DFT results

We ran r2SCAN+U, scaled to measurement on Cl4SZn5 [I4_1/a, no. 88] and found that its energy of Mn²⁺'s emission from r2SCAN+U is 2.24 eV.

We ran r2SCAN+U, scaled to measurement on MgO5Zr2 [Cmcm, no. 63] and found that its energy of Mn²⁺'s emission from r2SCAN+U is 1.88 eV.

We ran r2SCAN+U, scaled to measurement on Ca2Mg2ThGe3O12 [I-42d] and found that its energy of Mn²⁺'s emission from r2SCAN+U is 1.78 eV.

When FO5Sr2TaZn [Pc, no. 7] (ion: Mn2+) is calculated with r2SCAN+U, scaled to measurement, the energy of Mn²⁺'s emission from r2SCAN+U is 1.61 eV.

When BInO4Zn [Pnma, no. 62] is calculated with r2SCAN+U, scaled to measurement, the energy of Mn²⁺'s emission from r2SCAN+U is 1.80 eV.

When Al2Mg25O28 [R-3m, no. 166] is calculated with r2SCAN+U, scaled to measurement, the energy of Mn²⁺'s emission from r2SCAN+U is 1.92 eV.

When YCuMgS3 [Pnma] is calculated with r2SCAN+U, scaled to measurement, the energy of Mn²⁺'s emission from r2SCAN+U is 1.79 eV.

When B6Cd4O13 [I-43m, no. 217] is calculated with r2SCAN+U, scaled to measurement, the energy of Mn²⁺'s emission from r2SCAN+U is 2.25 eV.

We ran r2SCAN+U, scaled to measurement on Ca12GeHf5O24 [P-1, no. 2] and found that its energy of Mn²⁺'s emission from r2SCAN+U is 1.63 eV.

When As3O12SbSr2 [P6_3/mcm, no. 193] is calculated with r2SCAN+U, scaled to measurement (remark: relaxed in a mixed state, so perhaps too high), the energy of Mn²⁺'s emission from r2SCAN+U is 2.48 eV.

We ran r2SCAN+U, scaled to measurement on rock-salt MgS and found that its energy of Mn²⁺'s emission from r2SCAN+U is 1.83 eV.

When F6O2Zn5 [P4_332, no. 212] (ion: Mn2+) is calculated with r2SCAN+U, scaled to measurement, the energy of Mn²⁺'s emission from r2SCAN+U is 2.51 eV.